| Crystal | Case | Functional | Remark | Stable charge with the Fermi level at the VBM of amorphous InGaZnO4 [e] | Stable charge with the Fermi level at the CBM of amorphous InGaZnO4 [e] |
|---|---|---|---|---|---|
| N on O's site near the interface of amorphous Al2O3 on amorphous InGaZnO4 | 2.6 Å into the amorphous Al2O3 from interface 2, at a site bonded to 2 Al | r2SCAN | one site in one model; shallow levels aren't counted; a charge that is stable in HSE06 wasn't tried in r2SCAN; its depth differs with its charge | 2 | 0.00 |